Calculated properties

r2SCAN predicts that ordered PtZn2Ga0.5Al0.5 (P-6m2, #187) has a mean net atomic charge of Pt from Bader analysis of -2.02 e, a mean net atomic charge of Zn from Bader analysis of 0.39 e, a mean net atomic charge of Ga from Bader analysis of 0.55 e and a mean net atomic charge of Al from Bader analysis of 1.92 e.

r2SCAN+U predicts that Pu3UBa4O12 (P-1, #2) has a spontaneous magnetization of 0.48 T.